Calculated properties

Compound	Space group	Theory	Enthalpy of formation [eV atom⁻¹]
cubic Br6CaCs2Sr	Fm-3m	MACE-MPA-0 (machine-learned potential)	-2.2